DFT results

orthorhombic MgSc2O4 (space group Imma) was studied in r2SCAN, where its ΔHf equals -3.39 eV atom⁻¹. The (010) face of orthorhombic RbB2AsO6 (space group Pna21) was studied in r2SCAN, where its surface energy γ equals 0.35 J/m2. rhombohedral Ba2AsF (space group R-3m) was studied in r2SCAN, where its volume per atom equals 30.0 Å3/atom. cubic In2Bi3 (space group I-43d) was studied in r2SCAN, where its principal plasma energy ratio ħω_p,mid/ħω_p,max equals 1, its α_sol (flat surface) equals 26 %, its T_vis (daylight, 10 nm thick film) equals 17 %, its plasmonic figure of merit −ε′/ε″ at 633 nm equals 0.69, its R(633 nm) equals 73 % and its ΔR between polarizations at 633 nm equals 0 points. Within r2SCAN, CeZr2GeO8 (space group I-42m) is found to have a high-frequency dielectric constant of 5.39, a lowest zone-centre optical mode frequency of 103 cm-1, a maximum phonon frequency ω_max at Γ (with NAC) of 771 cm-1 and a mean polar phonon frequency of 136 cm-1. Within r2SCANh, hexagonal ScNb3O6 (space group P63/mcm) (remark: without LO-TO splitting) is found to have a maximum zone-center phonon frequency (no LO-TO splitting) of 727 cm-1. cubic Cs4Pb3Ge (space group P-43n) was studied in r2SCAN+rVV10, where its ΔHf equals -0.38 eV atom⁻¹. Within HSE06, monoclinic ordered CdGeAs0.5P1.5 (space group C2) is found to have a theoretical lowest direct bandgap of 1.35 eV. monoclinic BeTaBO5 (space group P21/c) was studied in r2SCAN, where its total magnetic moment per atom equals 0.00 μB per atom. Within r2SCAN, orthorhombic HfGeSi (space group Cmcm) is found to have an electrical resistivity at 300 K of 19.9 micro-ohm cm. Within r2SCAN, Ba6ThO8 (space group Fm-3m) is found to have a total magnetic moment per atom of 0.00 μB per atom. Within Boltzmann equation in r2SCAN+rVV10, ZrRuOsSn (space group F-43m) (temperature: 300) is found to have an isotropically averaged lattice contribution to the thermal conductivity at 300 K (vdW-corrected r2SCAN) of 19.4 W/(m·K), a smallest principal value of the lattice thermal conductivity tensor at 300 K from the Boltzmann transport equation with r²SCAN of 19.42 W/(m·K), a κph anisotropy ratio (max/min, 300 K, r2SCAN-BTE) of 1.00, an average phonon linewidth-to-frequency ratio at 300 K from the Boltzmann transport equation with r2SCAN of 0.27 % and an off-diagonal share of the lattice thermal conductivity at 300 K from r2SCAN Boltzmann transport of 0.57 %.